DFT results

Calculations on AgCrF6 [P-1] with r2SCAN+U yield a max. atomic moment of 1.57 μB and a Js of 0.11 T.
With r2SCAN+U, we obtain for rhombohedral Ni6CoO7 [R3m] a max. atomic moment of 2.30 μB, a Js of 0.00 T and a FM stabilisation energy against the most favourable competing order of -91 meV per magnetic atom.
With DFT-r2SCAN, we obtain for orthorhombic UOsAl [Cmcm] a calculated band gap of 0.0 eV.
Calculations on monoclinic Lu3Hf4Nb3O20 [C2/c] with r2SCANh yield a formation energy of -3.6 eV/atom.
With the free ion's multiplets, we obtain for Sr2EuSbO6 [Fm-3m] a μ_eff (free f ion, 300 K) of 3.1 μB.
With DFT-r2SCAN, we obtain for rhombohedral Sc2O [R-3m] a mass density of 3.77 g/cm3, a cohesive energy per atom of 5.68 eV/atom and a density of states at the Fermi level of 0.793 per eV per atom.
With r2SCAN+U, we obtain for tetragonal FeOsO4 [I4_1md] a formation energy of -1.4 eV/atom.
Calculations on YMnGa [P-62m] with DFT-r2SCAN (remark: the magnetic order is undecided) yield a max. atomic moment of 4.02 μB, a Js of 0.00 T, an absolute value of the spin polarization at EF of 0.0 % and a FM stabilisation energy against the most favourable competing order of -191 meV per magnetic atom.